DFT results

Within HSE, the Ni$_{Pt}$ defect in hexagonal LuPtAs (P6$_3$/mmc) (substitution level 1/12) is found to have a substitution energy of 0.62 eV.
A (110)-oriented film of Pd$_8$In (around 12 Å thick, {100} surface in the parent cubic setting) was studied in optB88-vdW, where its work function equals 5.19 eV.